First-principles data

a free-standing (101) film of 8 cation layers cut from polar orthorhombic (Pca21) Hf0.5Zr0.5O2, polar axis c, Hf and Zr in alternate planes, with 3 HF taken up on each face per 37 Å² cell; r2SCAN on r2SCAN+rVV10 geometries (remark: not checked against measurements; it may have no barrier to the lower form; sensitive to the arrangement of H; only metastable); vacuum level on the side the polarization points toward minus that on the opposite side: -2.49 eV
transition state for F penetration into the Mo(111) surface, θ_F = 5.8 nm⁻² (3 atoms/cell), least-bound adatom between its lowest on-surface minimum and its lowest subsurface minimum at depth ≤ 2.15 Å, rest of the adlayer still adsorbed; rev-vdW-DF2; maximum displacement d_max of any host atom in response to all F in the supercell: 1.30 Å; host-lattice strain energy per cell due to all F atoms: 3.52 eV
AlN(10-10), with one OH on each top Al and one H on each top N, reaction O-H* + TiCl4 → O-TiCl3* + HCl (first ligand exchange), 0.93 nm² cell; RPBE//r2SCAN+rVV10 (remark: not checked against measurements); ΔE_ads of the pre-reaction complex (negative when bound): 0.01 eV; reaction energy ΔE at the best site sampled, with reactants and products at infinite separation: 0.08 eV
otherwise clean (110)-oriented GaAs surface, reaction C2H5* + H* → C2H6(g) (recombinative desorption) at two top atoms that face each other across a trough (Ga-C2H5 and As-H), 1.35 nm² simulation cell; HSE06-D3(BJ)//r2SCAN+rVV10 (remark: r2SCAN+rVV10 missed its lab check on barriers); Ea: 1.09 eV; barrier for the back reaction of the adsorbed products: 1.91 eV
polar orthorhombic (Pca21) HfO2 with Sc on 12.5% of the cation sites and compensating vacancies on 3.12% of the O sites, epitaxially strained to the (111) plane of the polar phase at 0% biaxial strain, in its own lowest-energy orientation, single Hf28Sc4O62 SQS; r2SCAN+rVV10 (remark: not checked against measurements); ΔE relative to the polar Pca2_1 film: 0.0 meV per formula unit
bare θ-TaN(0001), ending in Ta, surface Ta atom (bonded to 3 N, and to Ru of the adsorbate; level with the adsorbate-free surface's top heavy atom; one of 3 alike) beside reacted RuO4 (split into Ru (on Ta) and 4 × O (on Ta)), surface coverage 1.12 nm⁻²; RPBE ΔSCF on r2SCAN+rVV10 geometries (remark: its lab check passed, but had no case like this; the surface is metastable, as it has a lower form; its calibration, in a metal, may not carry over; other products may be lower); EB(Ta 4f7/2) (EF = 0, calibrated to one experimental line): 22.77 eV
gas-phase dissociation Cu(acac)(py) → Cu(acac) + pyridine, acac: acetylacetonato, py: pyridine; r2SCAN-D4//ωB97X-D3(BJ) (remark: not checked against measurements); bond dissociation energy at 0 K: 1.56 eV
a-InGaO (In:Ga = 2:1), O atom (bonded to 2 In and 2 Ga; 2.51 Å from the defect) at an O vacancy holding two H (charge 0; as two H on metals; the missing O was bonded to 1 In and 2 Ga; nearest metals Ga at 1.9 Å, Ga at 2.0 Å, In at 2.5 Å, In at 3.1 Å and In at 3.3 Å); LAK on r2SCAN geometries (remark: such values missed their lab check; a learned potential made the glass); ¹⁷O quadrupole coupling C_Q (eQV_zz/h): -2.25 MHz
TiN(111) with a complete NH monolayer at the would-be N positions, C atom (bonded to H, O and 2 C) of intact adsorbed AlMe2(OiPr), surface coverage 1.08 nm⁻²; RPBE ΔSCF on r2SCAN+rVV10 geometries (remark: its lab check passed, but had no case like this; an idealized termination; the hole is probably overscreened in this small cell); EB(C 1s) (EF = 0, calibrated to one experimental line): 287.05 eV
amorphous SiC:H with a hydrogen content of 42 at.% (simulation cell Si40C44H60), reaction Si-Si + H2S → Si-SH + H-Si of one molecule with one Si-Si bond, at one 2.21 Å bond picked for a low transition state, with the attacked Si bonded to 1 H, 2 C and 1 Si, and the leaving Si to 3 C and 1 Si at angles of 88°, 100° and 115° to the bond; r2SCAN+rVV10 (remark: not checked against measurements; the glass is a bond-switching model); energy of the unreacted molecule adjacent to the bond vs. the isolated molecule and guest-free glass: 0.04 eV
unsupported (100) thin film of β-phase (C2/m) Ga2O3 with a thickness of 6 cation layers, indexed on a 12.2 × 3.0 × 5.8 Å cell, 2×1 cell, bare, doped with 2 N for O and 1 O vacancy per 35 Å² cell, dopants in the second cation layer; PBEsol on r2SCAN+rVV10 geometries (remark: not checked against measurements); N dopant formation energy with NH3 as the source and H2O as the sink: 2.255 eV per N; doping-induced shift of the dopant-side vacuum level relative to the far-side vacuum level: -1.11 eV
an isolated pair of neutral Lu and Hg atoms, lowest electronic state found, classical scattering by the repulsive part of the potential, Lu striking Hg at rest, by laboratory energy; scalar-relativistic r2SCAN (remark: not checked against measurements); nuclear contribution to the stopping cross section at 187 eV: 521 eV Å²; nuclear contribution to the stopping cross section at 562 eV: 1020 eV Å²; nuclear contribution to the stopping cross section at 1872 eV: 2040 eV Å²; nuclear contribution to the stopping cross section at 5617 eV: 3610 eV Å²
polar orthorhombic (Pca21) Hf0.5Zr0.5O2 with Tb on 6.25% of the cation sites and compensating vacancies on 1.56% of the O sites, at zero stress, single quasirandom Hf15Zr15Tb2O63 supercell without domain walls, tensor axes: 1 long axis, 3 along P (P = 0 in fluorite); r2SCAN+rVV10; clamped-ion piezoelectric constant e33: 0.60 C/m2; internal-strain contribution to the piezoelectric constant e33: -2.09 C/m2; clamped-ion component C33 of the elastic tensor: 428 GPa
a-GaZnO (Ga:Zn = 1:1), O atom (bonded to 1 Ga and 2 Zn; 2.52 Å from the defect) at interstitial H (charge -1; as H on metal; nearest metals Ga at 1.6 Å, Zn at 2.2 Å, Ga at 2.5 Å, Zn at 2.9 Å and Zn at 3.0 Å); HSE06 on r2SCAN geometries (remark: such values missed their lab check; a learned potential made the glass; usually not the lowest form at this charge); ¹⁷O quadrupole coupling C_Q (eQV_zz/h): -3.76 MHz
TaB2 (P6/mmm), Si migration by the vacancy mechanism, on Ta's site, paired with a vacancy of Ta; r²SCAN (remark: not checked against measurements; the ideal crystal is unstable in this method; an upper bound; activation energies built on it missed their lab check); migration energy in the (001) plane: 4.48 eV; upper bound on the migration barrier for three-dimensional diffusion: 6.93 eV; highest transition-state energy among the impurity hops, referenced to the ground-state impurity–vacancy complex: 0.82 eV
C-substituted InAlP2 (P-4m2, 6.25% of In atoms replaced, dopant density 6.8×10²⁰ cm⁻³), long-range-ordered alloy, q = 0 dopant with periodic images, r2SCAN lattice of the undoped host, site point group m, no SOC; TASK on r2SCAN geometries (remark: not checked against measurements; another form is close in energy, and other methods may prefer it); lowest majority-spin CBM sublevel shift (doped minus undoped): 0.034 eV; spectral weight of the lowest-energy component of the split conduction band edge Ec for majority-spin electrons: 48 %; energy change from undoped to doped crystal for the second-lowest majority-spin sublevel of the conduction band minimum: 0.133 eV; w2 of the split conduction band minimum (majority spin): 28 %; majority-spin doping-induced shift of the third-lowest split conduction band edge level: 0.441 eV; percentage spectral weight of the third-lowest split CBM level, majority-spin channel: 9 %
α-cristobalite SiO2(101) with a single-silanol density of 4.9 nm⁻², reaction Si-O-H* + LaCp3 → Si-O-La(C5H5)2* + CpH (next cycle's ligand exchange; following O-H* + SiCl4 → O-SiCl3* + HCl and then O-SiCl3* + H2O → O-SiCl2(OH)* + HCl and then O-SiCl2(OH)* + H2O → O-SiCl(OH)2* + HCl and then O-SiCl(OH)2* + H2O → O-Si(OH)3* + HCl; the grafted Si is bonded to one O of the surface), computational cell spanning 1.63 nm^2; transition-state theory on rev-vdW-DF2//r2SCAN+rVV10 (remark: r2SCAN+rVV10 missed its lab check on barriers; the products lie above the transition state); decadic logarithm of the unimolecular rate constant (s⁻¹) for reaction of the adsorbed complex at 100 °C: 7.4; decadic logarithm of the unimolecular rate constant (s⁻¹) for reaction of the adsorbed complex at 200 °C: 8.6; decadic logarithm of the unimolecular rate constant (s⁻¹) for reaction of the adsorbed complex at 300 °C: 9.4; decadic logarithm of the unimolecular rate constant (s⁻¹) for reaction of the adsorbed complex at 400 °C: 10.0
rhombohedral perovskite lanthanum aluminum oxide, Mg_{Al}-V_{O}, ground-state configuration in each charge state; HSE (remark: not checked against measurements); charge-state transition level (0/-) referenced to the VBM: 4.13 eV
clean GaP(110) slab, etch step (*Br)2(*PH)GaBr → the surface without it + GaBr3(g) (GaBr3 leaving; once the site has reacted with 3 HBr), in-plane supercell area: 1.25 nm2; ωB97M-V//r2SCAN+rVV10 (remark: not checked against measurements); reaction energy to the separated products: 1.51 eV
α-quartz germanium oxide, N_{O}-N_{O}, ground-state configuration in each charge state; HSE (remark: not checked against measurements); V_rel (q = 0): -22.1 Å³; slope of the defect formation energy versus biaxial strain in the (001) plane (tensile positive) for charge state 0: 107 meV/%; minimum ∂E_form/∂ε over orientations, uniaxial tension along [100] with lateral relaxation, charge state 0: -29 meV/%; strain sensitivity of the defect formation energy under [100] uniaxial tensile stress, signed maximum over orientations (q = 0): 113 meV/%
Si-Si scission by OH⁻(aq) (Si model cluster: Si(SiH3)(OH)2-SiH3), no further explicit waters, etchant at 1 mol/L, associative path; B3LYP-D4/C-PCM (remark: this method missed its lab check; with so few waters the barrier may be far off); Gibbs free energy at 25 °C of the upper point relative to the lower point (points taken from the ωB97M-V barrier): 66.6 kJ mol⁻¹
gaseous Ru(CO)5, name: pentacarbonylruthenium; binary-encounter-Bethe (BEB) theory on G0W0 levels//ωB97X-D3(BJ) (remark: not checked against measurements); kiz (Maxwellian, Te = 2 eV): 6e-16 m³/s; kiz (Maxwellian, Te = 3 eV): 4e-15 m³/s; kiz (Maxwellian, Te = 5 eV): 2.3e-14 m³/s; kiz (Maxwellian, Te = 10 eV): 1.2e-13 m³/s
IM2 (aqueous Si–Ge cleavage by OH⁻, SiH2(GeH3)-GeH3 cluster model of SiGe), no further explicit waters, etchant at 1 mol/L, associative path; at this point: with the bond broken and a new group on the center; ωB97M-V/SMD//B3LYP-D4; intrinsic atomic orbital partial charge on the central silicon atom: 0.90 e; intrinsic atomic orbital (IAO) charge of the departing germanium: -0.40 e; WBI of the newly formed Si–O bond: 0.77
amorphous SiO2 film with TaN(001) top and bottom electrodes and 4.0 × 10¹⁴ cm⁻² of extra oxygen, O vacancy (3.9 Å into the amorphous SiO2 from the electrode's outer plane; nearest its centre are Si at 1.2 Å, Si at 1.5 Å and O at 2.4 Å) in a stack; PBEsol on r2SCAN geometries (remark: atoms' shifts narrowly missed their lab check; one small model of the interface); defect-induced O 1s BE shift in the initial-state approximation (one atom, 3.8 Å from the defect center): -0.04 eV; defect-induced Si 2p XPS binding energy shift in the initial-state approximation for the one atom of the lower-valued of 2 types located 4.0 Å from the center of the defect: -0.04 eV; defect-induced Si 2p XPS binding energy shift in the initial-state approximation for the one atom of the higher-valued of 2 types located 4.0 Å from the center of the defect: 0.03 eV; defect-induced O 1s BE shift in the initial-state approximation (one atom, 4.0 Å from the defect center): 0.02 eV